- AlAs (aluminum arsenide), (110) surface plane, 10.1 Å slab: PW91 calculated direct gap Eg,dir 1.333 eV [lab value: bulk AlAs (F-43m): smallest direct gap 3.13 eV]